Calculated properties

Q: What does r²SCAN+rVV10 give for CoCp(CO)2 adsorbed on bare Mo(110) (coverage 0.89 per nm², intact)?
A: The deformation energy of the surface is 0.55 eV, the E(adsorbate in adsorbed geometry) − E(relaxed free adsorbate) is 4.54 eV, the adsorbate-surface interaction energy E_int at the adsorbed geometry is -9.62 eV and the adsorption energy contribution from nonlocal vdW correlation is -0.86 eV.

Task: estimate the r²SCAN on PBEsol geometries result for hydrogen atoms inserted at random interstitial positions in hexagonal cobalt metal (Co) in P6_3/mmc, no. 194 (c = 3.1/100 per lattice site, FM starting guess) (remark: this functional tends to overestimate metals' moments).
Answer: mean absolute local magnetic moment 1.71 Bohr magnetons and largest local magnetic moment magnitude 1.82 Bohr magnetons